crystal; system; theory; remark; result
amorphous InGaZnO_x (In/Ga/Zn molar ratio 3/1/1); "O atom (neighbours Ga at 1.97 Å (which has 5 O), Zn at 1.98 Å (4 O), Zn at 2.10 Å (5 O), In at 2.15 Å (4 O); 3.22 Å from the defect) at an O vacancy holding one H (charge 0; as H on metal; the missing O was bonded to 3 In; nearest metals In at 1.9 Å, In at 2.1 Å, In at 2.5 Å, Zn at 2.6 Å and In at 3.6 Å)"; HSE06 on r2SCAN geometries; "a learned potential made the glass; this form is never the stable one in HSE06"; "s-projected atomic spin population (PAW sphere) 0.004 electrons; p-projected spin density integrated over the atomic PAW sphere 0.079 electrons"
amorphous InGaZnO_x (In/Ga/Zn molar ratio 5/1/6); "O atom (neighbours Zn at 1.91 Å (which has 3 O), Zn at 1.99 Å (4 O), Zn at 2.14 Å (4 O), In at 2.32 Å (6 O); 2.78 Å from the defect) at an O vacancy (charge +1; the missing O was bonded to 1 In and 2 Zn; nearest metals Zn at 1.9 Å, Zn at 1.9 Å, In at 2.3 Å, Zn at 2.8 Å and Zn at 3.1 Å)"; LAK on r2SCAN geometries; "a learned potential made the glass; it may ionize in a larger cell; this form is never the stable one in HSE06"; "s-projected atomic spin population (PAW sphere) 0.005 electrons; p-projected spin density integrated over the atomic PAW sphere 0.050 electrons"
InGaZnO4 (amorphous, low density, 5.24 g/cm³); "Zn atom (neighbours O at 1.87, 1.91 and 1.99 Å; H at 1.74 Å; nearest metal Ga at 2.84 Å; 1.74 Å from the defect) at interstitial H (charge 0; as H on metal; nearest metals Zn at 1.7 Å, Zn at 1.8 Å, In at 3.0 Å, Zn at 3.1 Å and Ga at 3.5 Å)"; r2SCAN; "a learned potential made the glass; the structure isn't a minimum in HSE06; this form is never the stable one in HSE06"; "s-projected atomic spin population (PAW sphere) -0.003 electrons; p-projected spin density integrated over the atomic PAW sphere 0.032 electrons; d-orbital spin population in the atom's PAW sphere 0.058 electrons"
a-InZnO (In:Zn = 1:1); "H atom (neighbours Zn at 1.71 Å (which has 4 O), In at 2.09 Å (5 O); nearest O at 2.23 and 2.47 Å) with the most spin in its sphere at interstitial H (charge 0; as H on metal; nearest metals Zn at 1.7 Å, In at 2.1 Å, Zn at 2.4 Å, Zn at 2.9 Å and In at 3.0 Å)"; LAK on r2SCAN geometries; "a learned potential made the glass; the structure isn't a minimum in HSE06; this form is never the stable one in HSE06"; s-projected atomic spin population (PAW sphere) 0.189 electrons
a-InGaO (In:Ga = 1:5); "Ga atom (neighbours O at 1.83, 1.87, 1.87 and 1.88 Å; nearest metal Ga at 3.01 Å; 4.72 Å from the defect) at an O vacancy (charge +1; the missing O was bonded to 1 In and 2 Ga; nearest metals In at 2.0 Å, Ga at 2.0 Å, Ga at 3.1 Å, Ga at 3.1 Å and Ga at 3.5 Å)"; LAK on r2SCAN geometries; "a learned potential made the glass; this form is never the stable one in HSE06"; "s-projected atomic spin population (PAW sphere) 0.007 electrons; p-projected spin density integrated over the atomic PAW sphere 0.006 electrons; d-orbital spin population in the atom's PAW sphere 0.001 electrons"
a-InZnO (In:Zn = 1:3); "In atom (neighbours O at 2.04, 2.07, 2.08 and 2.10 Å; nearest metal Zn at 3.10 Å; 2.45 Å from the defect) at an O vacancy (charge +1; the missing O was bonded to 2 In and 2 Zn; nearest metals Zn at 1.8 Å, Zn at 2.3 Å, In at 2.4 Å, In at 2.6 Å and Zn at 2.8 Å)"; r2SCAN; "a learned potential made the glass; it may ionize in a larger cell; this form is never the stable one in HSE06"; "s-projected atomic spin population (PAW sphere) 0.006 electrons; p-projected spin density integrated over the atomic PAW sphere 0.001 electrons; d-orbital spin population in the atom's PAW sphere 0.002 electrons"
amorphous In-Ga-Zn oxide (In:Ga:Zn = 2:1:1); "In atom (neighbours O at 2.03, 2.11, 2.13 and 2.38 Å; nearest metal In at 3.14 Å; 1.42 Å from the defect) with the most spin in its sphere at an O vacancy (charge +1; the missing O was bonded to 3 In and 1 Zn; nearest metals In at 1.4 Å, In at 2.5 Å, In at 2.6 Å, Zn at 2.6 Å and Zn at 3.6 Å)"; LAK on r2SCAN geometries; "a learned potential made the glass; it may ionize in a larger cell; this form is never the stable one in HSE06"; "s-projected atomic spin population (PAW sphere) 0.131 electrons; p-projected spin density integrated over the atomic PAW sphere 0.056 electrons; d-orbital spin population in the atom's PAW sphere -0.003 electrons"
a-InGaO (In:Ga = 1:1); "Ga atom (neighbours O at 1.85, 1.86 and 1.87 Å; nearest metal In at 3.02 Å; 1.77 Å from the defect) with the most spin in its sphere at an O vacancy holding one H (charge 0; as H on metal; the missing O was bonded to 3 Ga; nearest metals Ga at 1.8 Å, In at 2.0 Å, Ga at 2.7 Å, Ga at 3.3 Å and Ga at 3.4 Å)"; r2SCAN; "a learned potential made the glass; this form is never the stable one in HSE06"; "s-projected atomic spin population (PAW sphere) 0.079 electrons; p-projected spin density integrated over the atomic PAW sphere 0.105 electrons; d-orbital spin population in the atom's PAW sphere 0.007 electrons"
amorphous In-Ga-Zn oxide (In:Ga:Zn = 10:1:1); "O atom (neighbours Ga at 1.86 Å (which has 3 O), Zn at 2.08 Å (4 O), In at 2.20 Å (5 O), In at 2.39 Å (6 O); 2.21 Å from the defect) at an O vacancy (charge +1; the missing O was bonded to 2 Ga and 1 Zn; nearest metals Ga at 1.8 Å, Ga at 1.9 Å, Zn at 2.1 Å, Ga at 3.2 Å and In at 3.5 Å)"; HSE06 on r2SCAN geometries; "a learned potential made the glass; it may ionize in a larger cell; this form is never the stable one in HSE06"; "s-projected atomic spin population (PAW sphere) 0.008 electrons; p-projected spin density integrated over the atomic PAW sphere 0.039 electrons"
amorphous Ga-Zn oxide (Ga:Zn = 1:1); "O atom (neighbours Ga at 1.85 Å (which has 3 O), Ga at 1.89 Å (4 O), Zn at 1.93 Å (4 O); 3.13 Å from the defect) at an O vacancy (charge +1; the missing O was bonded to 2 Ga and 1 Zn; nearest metals Ga at 1.9 Å, Ga at 1.9 Å, Ga at 3.5 Å, Ga at 3.6 Å and Zn at 3.6 Å)"; LAK on r2SCAN geometries; "a learned potential made the glass; the structure isn't a minimum in HSE06; this form is never the stable one in HSE06"; "s-projected atomic spin population (PAW sphere) 0.005 electrons; p-projected spin density integrated over the atomic PAW sphere 0.060 electrons"
amorphous InGaZnO_x (In/Ga/Zn molar ratio 1/4/1); "In atom (neighbours O at 2.08, 2.11, 2.17, 2.21, 2.28 and 2.47 Å; nearest metal Zn at 3.15 Å; 5.01 Å from the defect) at an O vacancy (charge +1; the missing O was bonded to 3 Ga; nearest metals Ga at 1.7 Å, Ga at 2.0 Å, Ga at 2.1 Å, Ga at 2.8 Å and Ga at 3.4 Å)"; HSE06 on r2SCAN geometries; "a learned potential made the glass; this form is never the stable one in HSE06"; "s-projected atomic spin population (PAW sphere) 0.006 electrons; p-projected spin density integrated over the atomic PAW sphere 0.002 electrons; d-orbital spin population in the atom's PAW sphere 0.001 electrons"
amorphous InGaZnO_x (In/Ga/Zn molar ratio 1/3/6); "Zn atom (neighbours O at 1.87, 1.88 and 1.94 Å; H at 1.66 Å; nearest metal Zn at 3.06 Å; 1.66 Å from the defect) at interstitial H (charge 0; as H on metal; nearest metals Zn at 1.7 Å, Zn at 1.7 Å, Zn at 2.8 Å, Zn at 3.0 Å and Zn at 3.1 Å)"; r2SCAN; "a learned potential made the glass; the structure isn't a minimum in HSE06; this form is never the stable one in HSE06"; "s-projected atomic spin population (PAW sphere) -0.008 electrons; p-projected spin density integrated over the atomic PAW sphere 0.016 electrons; d-orbital spin population in the atom's PAW sphere 0.056 electrons"